First-principles data

Compound	Space group	System	Functional	E_vac − EF [eV]	experiment
ZnNa2 (101) surface	I4/mcm	4.5 Å film	PBE+D3(BJ)	2.80	-
MnP-type NiSi (001) surface	Pnma	11.0 Å film	PBE	4.45	NiSi (Pnma): work function 4.82 eV
orthorhombic CoP (100) surface	-	10.0 Å film	PBEsol	5.19	-
CdI2-type FeI2	-	2D form, 2 layers	LDA	4.80	-
IrO2	-	(100) slab, about 11 Å thick, with S for the outermost O	PBE	5.36	-
hexagonal MoP (11-20) surface	-	4.8 Å film	r2SCAN	4.82	-
NiCoSi2	-	(110) slab, about 9 Å thick ({110} on the underlying tetragonal axes), with Cu for the outermost Co	PBE	4.63	-
Mo2W3 (010) surface	Fmmm	4.5 Å film	r2SCAN	4.56	-
MnNi2	I4/mmm	(110) surface, 5.6 Å film	PBE	4.52	-
Ga2Li3 (0001) surface	R-3m	13.8 Å film	MS2	4.37	-
ZrTaN2	C2/m	(010) surface, 6.1 Å film	PBEsol	3.81	-
Pt2Al3	P-3m1	(10-10) surface, 14.6 Å film	LDA	4.61	-